formula, symmetry, case, measured, method, formation energy [eV/atom]
hexagonal Zr3Ni2Si3, P-62m, -, -, DFT (r2SCAN), -0.71
monoclinic CsNaLiAlO3, Cc, -, -, DFT (r2SCAN), -2.27
Ti5Re2O14, P21/c, -, -, DFT (r2SCAN), -2.81
triclinic Sr8HgSn7O24, P-1, spin-restricted, -, r2SCANh, -2.28
hexagonal Nb16InPbSi6C8, P-6, -, -, DFT (PBEsol), -0.57
GeSe, Pnnm, -, GeSe (Pnma): formation enthalpy = -50.3 kJ/mol (298.15 K), r2SCAN+D4, -0.23
tetragonal NaCaHO, P4/nmm, -, -, r2SCAN+rVV10, -1.77
Ta2O5, Fm-3m, -, "Ta2O5 (β, orthorhombic): formation enthalpy = -2047.3 kJ/mol", hybrid DFT (HSE06), -2.81
Ge3F8, P21/c, -, -, r2SCAN+rVV10, -2.42
tetragonal LaYMgO4, I4mm, -, -, HSEsol, -3.29
monoclinic Pt16O31, Pm, spin-restricted, -, r2SCAN+rVV10, -0.62
cubic CuAl, P213, -, CuAl (C2/m): formation enthalpy = -9.5 kcal/mol (298 K), DFT (r2SCAN), -0.17
hexagonal Rb2Hf3Te7, P63/m, -, -, r2SCAN+rVV10, -1.06
rhombohedral Ti5Os4, R-3, -, -, DFT (r2SCAN), -0.72
tetragonal RhIrP, P4/nmm, -, -, DFT (r2SCAN), -0.66
monoclinic KHf2Ti2N5, C2/m, -, -, DFT (PBEsol), -1.40
tetragonal Hf7AgGa2, P4/mmm, -, -, DFT (r2SCAN), -0.21
orthorhombic GaAl2BO6, Pnma, -, -, hybrid DFT (HSE06), -2.70
Sc2RhIn, Fm-3m, -, -, DFT (r2SCAN), -0.68
triclinic Ca7Bi2S10, P-1, -, -, DFT (r2SCAN), -1.88
orthorhombic Sr4La2Co2TiO11, Immm, -, -, DFT (r2SCAN), -2.93
cubic Ag3(BF4)Te, P213, -, -, r2SCAN+rVV10, -1.72
MgSc7In8Te16, C2/m, -, -, DFT (r2SCAN), -0.96
tetragonal W2Pt4Cu, I4/mmm, -, -, DFT (r2SCAN), -0.28